First-principles data

AlOsCoMn (F-43m, cubic) by DFT (r2SCAN) → density 10.84 g/cm³, energy above competing phases 16 meV/atom, cohesive energy 5.25 eV/atom, states at Fermi level 0.42 per eV per atom